{"formula": "SrMoFeP2", "sg": "I-4m2", "xc": "PET-OMat-S (machine-learned potential)", "ΔH_f [eV atom⁻¹]": -0.7}
{"formula": "Au3BrI2", "sg": "Imm2, no. 44", "xc": "DFT-LDA", "ΔH_f [eV atom⁻¹]": -0.1}
{"formula": "GaCo2Mn4Si", "sg": "P-4m2, no. 115", "xc": "PET-OMat-S (machine-learned potential)", "ΔH_f [eV atom⁻¹]": -0.3}
{"formula": "AlIn5As3Sb3", "sg": "Amm2, no. 38", "xc": "DFT (PBEsol)", "ΔH_f [eV atom⁻¹]": 0.0}
{"formula": "ordered MgGeSe1.5Te1.5", "sg": "Cm, no. 8", "xc": "rev-vdW-DF2", "ΔH_f [eV atom⁻¹]": -0.4}
{"formula": "quartz (SiO2)", "sg": "P3221, no. 154", "xc": "DFT (PBEsol)", "ΔH_f [eV atom⁻¹]": -2.9, "expt.": "formation enthalpy -910.9 kJ/mol (low quartz (α-quartz), 298 K)"}
{"formula": "Si4CSn3", "sg": "Pmm2, no. 25", "xc": "AM05", "remark": "doubtful: it includes the strain energy of another functional's geometry", "ΔH_f [eV atom⁻¹]": 0.4}
{"formula": "BiPd6Ca", "sg": "Amm2, no. 38", "xc": "SevenNet-l3i5 (machine-learned potential)", "ΔH_f [eV atom⁻¹]": -0.4}
{"formula": "CuPt4CoRu2", "sg": "P4/mmm, no. 123", "xc": "DFT (PBEsol)", "ΔH_f [eV atom⁻¹]": 0.1}
{"formula": "Ni3Co2Mn2", "sg": "Cmmm, no. 65", "xc": "DFT (r2SCAN)", "remark": "not the ground state", "ΔH_f [eV atom⁻¹]": 0.0}
{"formula": "VSn2Te4", "sg": "P-1, no. 2", "xc": "hybrid DFT (HSE06)", "remark": "doubtful: it includes the strain energy of another functional's geometry", "ΔH_f [eV atom⁻¹]": -0.4}
{"formula": "OsSc2LiO6", "sg": "P21/c, no. 14", "xc": "DFT (PBEsol)", "ΔH_f [eV atom⁻¹]": -2.5}
{"formula": "Zn5Cd2S7", "sg": "R3m, no. 160", "xc": "OFR2", "remark": "doubtful: it includes the strain energy of another functional's geometry", "ΔH_f [eV atom⁻¹]": -0.8}
{"formula": "Zn3Sc2Hf", "sg": "P4/mmm, no. 123", "xc": "hybrid DFT (HSE06)", "ΔH_f [eV atom⁻¹]": -0.3}
{"formula": "Ag4RhSc5", "sg": "P4/mmm, no. 123", "xc": "DFT (r2SCAN)", "ΔH_f [eV atom⁻¹]": -0.4}
{"formula": "Cu3Pt2Co2", "sg": "I4mm, no. 107", "xc": "PET-OMat-S (machine-learned potential)", "ΔH_f [eV atom⁻¹]": 0.0}